With ωB97M-V/C-PCM//B3LYP-D4, we obtain for Si–Ge bond oxidation by peracetic acid in water (Si(OH)$_{3}$–Ge(GeH$_{3}$)$_{3}$ cluster model of SiGe) (stepwise oxidative pathway, 1 M etchant, 3 added explicit waters) (remark: this method missed its lab check; ωB97M-V's barriers for Ge and SiGe are far above those from measured etch rates) a Gibbs free energy barrier at 25 °C (largest rise from the reactants or any preceding minimum) of 93.0 kJ/mol and a log₁₀(k$_{TST}$/s⁻¹) per bond (25 °C, [etchant] = 1 M) of -3.5.
With ωB97M-V/C-PCM//B3LYP-D4, we obtain for the HO$_{2}$⁻-mediated cleavage of the Si-N bond of the silicon nitride cluster model Si(NHSiH$_{3}$)(NH$_{2}$)$_{2}$-NH$_{2}$ in water, the O-O bond of HO$_{2}$⁻ staying intact (3 additional explicit H₂O, etchant at 1 mol L⁻¹, associative reaction path) (remark: this method missed its lab check; ωB97M-V's Si-N barriers are far below those from measured etch rates) a Gibbs free energy barrier at 25 °C (largest rise from the reactants or any preceding minimum) of 44.7 kJ/mol and a log₁₀(k$_{TST}$/s⁻¹) per bond (25 °C, [etchant] = 1 M) of 5.0.